First-principles data

r²SCAN+U gives CaCu3O4 (space group Pm-3n) an energy gain of the lowest magnetic state found (collinear or noncollinear) over the trial's own order of 0.0 meV per magnetic atom, a non-collinear energy gain ΔE at fixed cell and atomic positions of 1.2 meV per magnetic atom, an energy gain of noncollinear order over the lowest collinear state of 0.0 meV per magnetic atom, a noncoplanar stabilization energy relative to the most stable coplanar or collinear spin configuration of 0.0 meV per magnetic atom, an energy of the FM state above the lowest magnetic order (collinear or noncollinear) of 74 meV per magnetic atom and a magnetization allowing for noncollinear spins of 0.00 T.
r²SCAN+U gives CaCu4Mn2O8 (space group I4/mmm) an energy gain of the lowest magnetic state found (collinear or noncollinear) over the trial's own order of 0.0 meV per magnetic atom, a non-collinear energy gain ΔE at fixed cell and atomic positions of 0.0 meV per magnetic atom, an energy gain of noncollinear order over the lowest collinear state of 0.0 meV per magnetic atom, a noncoplanar stabilization energy relative to the most stable coplanar or collinear spin configuration of 0.0 meV per magnetic atom, an energy of the FM state above the lowest magnetic order (collinear or noncollinear) of 78 meV per magnetic atom and a magnetization allowing for noncollinear spins of 0.23 T.
r2SCAN gives Rb2GeIr3O12 (space group R-3m) an energy gain of the lowest magnetic state found (collinear or noncollinear) over the trial's own order of 0.0 meV per magnetic atom, a non-collinear energy gain ΔE at fixed cell and atomic positions of 0.0 meV per magnetic atom, an energy gain of noncollinear order over the lowest collinear state of 0.0 meV per magnetic atom, a noncoplanar stabilization energy relative to the most stable coplanar or collinear spin configuration of 0.0 meV per magnetic atom, an energy of the FM state above the lowest magnetic order (collinear or noncollinear) of 19 meV per magnetic atom and a magnetization allowing for noncollinear spins of 0.00 T.
r²SCAN+U gives MgFeMoO4 (space group Imma) an energy gain of the lowest magnetic state found (collinear or noncollinear) over the trial's own order of 7.9 meV per magnetic atom, a non-collinear energy gain ΔE at fixed cell and atomic positions of 28.9 meV per magnetic atom, an angle between the nearest non-collinear spins of 112 deg, an energy gain of noncollinear order over the lowest collinear state of 7.9 meV per magnetic atom, a noncoplanar stabilization energy relative to the most stable coplanar or collinear spin configuration of 0.0 meV per magnetic atom and an energy of the FM state above the lowest magnetic order (collinear or noncollinear) of 246 meV per magnetic atom.
r²SCAN+U predicts that CaCu3GeTc3O12 (space group R-3) has an energy gain of the lowest magnetic state found (collinear or noncollinear) over the trial's own order of 14.2 meV per magnetic atom, a non-collinear energy gain ΔE at fixed cell and atomic positions of 15.7 meV per magnetic atom, an angle between the nearest non-collinear spins of 117 deg, an energy gain of noncollinear order over the lowest collinear state of 14.2 meV per magnetic atom, a noncoplanar stabilization energy relative to the most stable coplanar or collinear spin configuration of 0.0 meV per magnetic atom and an energy of the FM state above the lowest magnetic order (collinear or noncollinear) of 173 meV per magnetic atom.
r²SCAN+U+rVV10 gives PrCu3ScTc3O12 (space group P2/c) an energy gain of the lowest magnetic state found (collinear or noncollinear) over the trial's own order of 0.7 meV per magnetic atom, a non-collinear energy gain ΔE at fixed cell and atomic positions of 0.5 meV per magnetic atom, an angle between the nearest non-collinear spins of 170 deg, an energy gain of noncollinear order over the lowest collinear state of 0.7 meV per magnetic atom and a noncoplanar stabilization energy relative to the most stable coplanar or collinear spin configuration of 0.0 meV per magnetic atom.
r2SCAN predicts that Ba3SrTi2Tc2O12 (space group Pn-3m) has an energy gain of the lowest magnetic state found (collinear or noncollinear) over the trial's own order of 11.7 meV per magnetic atom, a non-collinear energy gain ΔE at fixed cell and atomic positions of 5.0 meV per magnetic atom, an angle between the nearest non-collinear spins of 122 deg, an energy gain of noncollinear order over the lowest collinear state of 4.9 meV per magnetic atom, a noncoplanar stabilization energy relative to the most stable coplanar or collinear spin configuration of 3.1 meV per magnetic atom and an energy of the FM state above the lowest magnetic order (collinear or noncollinear) of 122 meV per magnetic atom.
r2SCAN predicts that K3OsNb2O9 (space group Cmcm) has an energy gain of the lowest magnetic state found (collinear or noncollinear) over the trial's own order of 22.7 meV per magnetic atom, a non-collinear energy gain ΔE at fixed cell and atomic positions of 22.4 meV per magnetic atom, an angle between the nearest non-collinear spins of 120 deg, an energy gain of noncollinear order over the lowest collinear state of 22.7 meV per magnetic atom, a noncoplanar stabilization energy relative to the most stable coplanar or collinear spin configuration of 0.0 meV per magnetic atom and an energy of the FM state above the lowest magnetic order (collinear or noncollinear) of 205 meV per magnetic atom.
r²SCAN+U predicts that YCu3AlTc3O12 (space group R-3) has an energy gain of the lowest magnetic state found (collinear or noncollinear) over the trial's own order of 13.3 meV per magnetic atom, a non-collinear energy gain ΔE at fixed cell and atomic positions of 10.1 meV per magnetic atom, an angle between the nearest non-collinear spins of 128 deg, an energy gain of noncollinear order over the lowest collinear state of 13.3 meV per magnetic atom, a noncoplanar stabilization energy relative to the most stable coplanar or collinear spin configuration of 0.0 meV per magnetic atom and an energy of the FM state above the lowest magnetic order (collinear or noncollinear) of 120 meV per magnetic atom.
r²SCAN+U gives Li2Mn3GeO6 (space group P-31m) an energy gain of the lowest magnetic state found (collinear or noncollinear) over the trial's own order of 30.1 meV per magnetic atom, a non-collinear energy gain ΔE at fixed cell and atomic positions of 36.0 meV per magnetic atom, an angle between the nearest non-collinear spins of 120 deg, an energy gain of noncollinear order over the lowest collinear state of 30.1 meV per magnetic atom, a noncoplanar stabilization energy relative to the most stable coplanar or collinear spin configuration of 0.0 meV per magnetic atom and an energy of the FM state above the lowest magnetic order (collinear or noncollinear) of 279 meV per magnetic atom.
r2SCAN predicts that Ba3SrZn2Ir2O12 (space group Pn-3m) has an energy gain of the lowest magnetic state found (collinear or noncollinear) over the trial's own order of 1.8 meV per magnetic atom, a non-collinear energy gain ΔE at fixed cell and atomic positions of 0.0 meV per magnetic atom, an energy gain of noncollinear order over the lowest collinear state of 0.0 meV per magnetic atom, a noncoplanar stabilization energy relative to the most stable coplanar or collinear spin configuration of 0.0 meV per magnetic atom, an energy of the FM state above the lowest magnetic order (collinear or noncollinear) of 56 meV per magnetic atom and a magnetization allowing for noncollinear spins of 0.00 T.
r2SCAN gives Mg2Fe2O5 (space group P-3m1) an energy gain of the lowest magnetic state found (collinear or noncollinear) over the trial's own order of 27.0 meV per magnetic atom, a non-collinear energy gain ΔE at fixed cell and atomic positions of 34.0 meV per magnetic atom, an angle between the nearest non-collinear spins of 120 deg, an energy gain of noncollinear order over the lowest collinear state of 27.0 meV per magnetic atom, a noncoplanar stabilization energy relative to the most stable coplanar or collinear spin configuration of 0.0 meV per magnetic atom and an energy of the FM state above the lowest magnetic order (collinear or noncollinear) of 324 meV per magnetic atom.